Calculated properties

Compound	Space group	Theory	Result
Ga₅InMg₆	Immm	r²SCAN	λ at the reflectance dip 560 nm; reflectivity at the dip wavelength 69 %
ordered Cs₀.₅Li₀.₅NdS₂	Cmcm	r2SCAN+rVV10	Li–S nearest-neighbor distance 2.40 Å; Nd–S nearest-neighbor distance 2.81 Å; Cs–S nearest-neighbor distance 3.44 Å
AlInScY	P4mm	r²SCAN	enthalpy of formation -0.49 eV per atom
Ir₂MgSi	Cmcm	r²SCAN	elastic stiffness constant C44 103 GPa; elastic stiffness constant C55 102 GPa; elastic stiffness constant C66 101 GPa
V2RhPd2Pt	Pmc21	r²SCAN	DOS(EF) 0.81 per eV per atom
Ag₂BaSiSe₃S	P1	r2SCAN + spin-orbit coupling	SOC-induced valence-band spin splitting 0.00 meV; spin splitting ΔCB 0.00 meV; conduction band spin splitting parameter αc 0.07 eV Å
FeMgCl₅	C2/c	r2SCAN+U+rVV10	c-axis hole effective mass 5.5 m0; mh* normal to the bc plane 12 m0; effective hole mass parallel to b 42 m0
InMgLaSr	P4mm	r²SCAN	DOS(EF) 0.66 per eV per atom
SrAg3Ga9	C2/m	r²SCAN	mean Sr Bader volume 19.0 Å³; mean Ag Bader volume 19.4 Å³; mean Ga Bader volume 18.7 Å³
Rh₄HfMgSc₂	R3̄m	r²SCAN	Hf–Rh nearest-neighbor distance 2.70 Å; Sc–Rh nearest-neighbor distance 2.71 Å; Mg–Rh nearest-neighbor distance 2.79 Å
In₂Pd₃Hf	Cmmm	r²SCAN	elastic stiffness constant C11 214 GPa; elastic stiffness constant C12 82.0 GPa; elastic stiffness constant C13 112 GPa; elastic stiffness constant C22 205 GPa; elastic stiffness constant C23 108 GPa; elastic stiffness constant C33 166 GPa
bartelkeite (PbFeGe₃O₇(OH)₂·H₂O)	-	r2SCAN+U	Pb 6s PDOS per atom integrated over occupied states 1.9; normalized first moment of the occupied Pb 6s projected density of states about the VBM -6.44 eV; Pb 6p PDOS per atom integrated over occupied states 0.8; normalized first moment of the occupied Pb 6p projected density of states about the VBM -4.54 eV; Fe 3d PDOS per atom integrated over occupied states 6.2; normalized first moment of the occupied Fe 3d projected density of states about the VBM -3.03 eV
Cu5Zn2Al2	C2/m	r²SCAN	electric field gradient Vzz at Zn -1.27 ×10²¹ V/m²; zinc electric field gradient (EFG) asymmetry parameter 0.26; magnitude of the Zn quadrupole coupling constant 3.74 MHz; highest zero-field quadrupole resonance frequency of the Zn nuclei 1.11 MHz; electric field gradient Vzz at Al -0.76 ×10²¹ V/m²; aluminum electric field gradient (EFG) asymmetry parameter 0.07
Pa₃SiN₆	Cmc2₁	r²SCAN	net magnetic moment μ 0.10 μB/atom
Ir₃Fe₅	Cmmm	r²SCAN	elastic stiffness constant C44 78.3 GPa; elastic stiffness constant C55 142 GPa; elastic stiffness constant C66 148 GPa
francisite-type BiCu₃O₈Se₂I	-	r2SCAN+rVV10	saturation magnetization 0.16 T
KAg2NbBr8	P-1	r2SCAN+rVV10	⟨q_Bader⟩(K) 0.85 e; ⟨q_Bader⟩(Ag) 0.51 e; ⟨q_Bader⟩(Nb) 2.13 e; ⟨q_Bader⟩(Br) -0.50 e
GdNdCs₂S₄	P3̄m1	r2SCAN+rVV10	Gd–S nearest-neighbor distance 2.81 Å; Nd–S nearest-neighbor distance 2.85 Å; Cs–S nearest-neighbor distance 3.47 Å
Cu₆SrSb₂	P4/mmm	r²SCAN	unscreened Drude plasma frequency ħω_p 4.90 eV; smallest eigenvalue of the unscreened plasma frequency tensor 4.08 eV; lowest plasmon energy ħω_pl 13.18 eV; Q_LSP (−ε′/ε″) at 633 nm 0.31; solar absorptance at zero transmittance 42 %; VLT (10 nm film) 39 %
LaSc5Ag4	P4/mmm	r²SCAN	imaginary part of the interband dielectric function at 0.5 eV 70; imaginary part of the interband dielectric function at 0.75 eV 38; imaginary part of the interband dielectric function at 1 eV 23; imaginary part of the interband dielectric function at 1.25 eV 17; imaginary part of the interband dielectric function at 1.5 eV 15; imaginary part of the interband dielectric function at 2 eV 11
Na₃AsF₆	P2₁/c	r²SCAN	As–F nearest-neighbor distance 2.04 Å; Na–F nearest-neighbor distance 2.21 Å
Sc₂BiTl₃S₆	C2/m	r2SCAN shifted to the HSE06 gap	zero-frequency electronic refractive index 2.98; electronic part of the relative permittivity (εel) 8.90; 589 nm refractive index 3.46; birefringence Δn at long wavelengths 0.059; optical anisotropy Δn (589 nm) 0.055; direct absorption onset at α = 1 μm⁻¹ 2.21 eV
PuPdO₄	P2₁/c	r2SCAN shifted to the HSE06 gap	zero-frequency electronic refractive index 2.95; electronic part of the relative permittivity (εel) 8.71; 589 nm refractive index 4.07; birefringence Δn at long wavelengths 0.295; optical anisotropy Δn (589 nm) 1.849; direct absorption onset at α = 1 μm⁻¹ 1.97 eV
SnIn₂Ca₅	I4/mcm	r²SCAN	free-carrier plasma frequency 2.14 eV; RMS Fermi velocity 3.09 ×10⁵ m/s; ρ0λ product 37.3 ×10⁻¹⁶ Ω m²; minimum unscreened plasma frequency 1.96 eV; Drude plasma energy (maximum over directions) 2.46 eV; resistivity scaling figure of merit ρλ for the best axis 29.6 ×10⁻¹⁶ Ω m²